Calculated properties

- amorphous InGaZnO4 of low density (5.53 g/cm³), O atom (bonded to 2 In and 2 Zn; 2.68 Å from the defect) at an O vacancy holding one H (charge +1; as H on metal; the missing O was bonded to 3 In and 1 Ga; nearest metals Ga at 1.9 Å, In at 2.3 Å, In at 2.4 Å, In at 2.5 Å and In at 3.0 Å): HSE06 on r2SCAN geometries (remark: such values missed their lab check; a learned potential made the glass) quadrupole coupling C_Q of ¹⁷O -1.62 MHz
- amorphous In-Ga-Zn oxide (In:Ga:Zn = 1:3:6), O atom (bonded to 1 Ga and 3 Zn at 1.90 to 2.27 Å), defect-free, quenched sample 1: LAK on r2SCAN geometries (remark: such values missed their lab check; a learned potential made the glass) quadrupole coupling C_Q of ¹⁷O 2.27 MHz
- amorphous Ga-Zn-O with Ga:Zn = 1:2, O atom (bonded to 4 Zn; 3.39 Å from the defect) at an O vacancy (charge 0; the missing O was bonded to 1 Ga and 2 Zn; nearest metals Ga at 1.5 Å, Zn at 1.6 Å, Zn at 2.0 Å, Ga at 3.1 Å and Zn at 3.6 Å): LAK on r2SCAN geometries (remark: such values missed their lab check; a learned potential made the glass) quadrupole coupling C_Q of ¹⁷O 2.10 MHz
- amorphous phase of In-Ga-Zn-O with 2:2:1 cation stoichiometry, O atom (bonded to 1 In, 1 Ga and 1 Zn at 1.85 to 2.05 Å), defect-free, quenched sample 6: DFT-r2SCAN (remark: such values missed their lab check; a learned potential made the glass) quadrupole coupling C_Q of ¹⁷O 5.22 MHz, field-gradient asymmetry η 0.19
- amorphous Ga2O3, O atom (bonded to 3 Ga; 2.84 Å from the defect) at an O vacancy (charge +2; the missing O was bonded to 3 Ga; nearest metals Ga at 2.1 Å, Ga at 2.1 Å, Ga at 2.3 Å, Ga at 2.7 Å and Ga at 3.1 Å): HSE06 on r2SCAN geometries (remark: such values missed their lab check; a learned potential made the glass) quadrupole coupling C_Q of ¹⁷O 4.79 MHz
- amorphous Ga-Zn-O with Ga:Zn = 2:1, O atom (bonded to 3 Ga; 3.91 Å from the defect) at interstitial H (charge +1; as a hydroxyl; nearest metals Ga at 2.2 Å, Ga at 2.3 Å, Ga at 2.6 Å, Ga at 2.8 Å and Ga at 3.4 Å): LAK on r2SCAN geometries (remark: such values missed their lab check; a learned potential made the glass) quadrupole coupling C_Q of ¹⁷O 5.64 MHz
- amorphous phase of In-Ga-Zn-O with 2:3:1 cation stoichiometry, O atom (bonded to 2 In and 1 Ga; 2.10 Å from the defect) at interstitial H (charge +1; as a hydroxyl; nearest metals In at 2.7 Å, In at 2.8 Å, In at 2.9 Å, In at 2.9 Å and In at 3.0 Å): LAK on r2SCAN geometries (remark: such values missed their lab check; a learned potential made the glass) quadrupole coupling C_Q of ¹⁷O 4.75 MHz
- amorphous phase of In-Ga-Zn-O with 1:1:2 cation stoichiometry, O atom (bonded to 2 In and 1 Zn; 3.69 Å from the defect) at an O vacancy holding one H (charge -1; as H on metal; the missing O was bonded to 1 Ga and 2 Zn; nearest metals Zn at 1.6 Å, Zn at 1.9 Å, Ga at 2.0 Å, Zn at 2.9 Å and Ga at 3.3 Å): LAK on r2SCAN geometries (remark: such values missed their lab check; a learned potential made the glass; it may ionize in a larger cell; metals trap two of the electrons, and in HSE06 such forms are almost never as stable as charge +1) quadrupole coupling C_Q of ¹⁷O 4.41 MHz